{"compound": "tetragonal zircon BiVO4", "space_group": "I41/amd", "method": "DFT (PBEsol)", "elastic constant C44 [GPa]": 35.32, "Poisson's ratio (Hill average)": 0.362, "longitudinal speed of sound in a polycrystal [km/s]": 5.224, "transverse speed of sound in a polycrystal [km/s]": 2.429, "elastic Debye temperature [K]": 335.9}
{"compound": "GeGaAsS", "space_group": "#156", "method": "PET-OMAD-S+D3(BJ) (machine-learned potential)", "elastic constant C44 [GPa]": 22.40, "Poisson's ratio (Hill average)": 0.217}
{"compound": "Ba2RuTaO6", "space_group": "#225", "method": "DFT (PBEsol)", "elastic constant C44 [GPa]": 80.85, "largest spin moment on one atom [μB]": 0.635, "Poisson's ratio (Hill average)": 0.281, "longitudinal speed of sound in a polycrystal [km/s]": 6.161, "transverse speed of sound in a polycrystal [km/s]": 3.398, "elastic Debye temperature [K]": 479.2}
{"compound": "MgZn3Se4", "space_group": "P-43m", "method": "DFT (PBEsol)", "elastic constant C44 [GPa]": 32.87, "Poisson's ratio (Hill average)": 0.326, "longitudinal speed of sound in a polycrystal [km/s]": 4.398, "transverse speed of sound in a polycrystal [km/s]": 2.235, "elastic Debye temperature [K]": 261.0}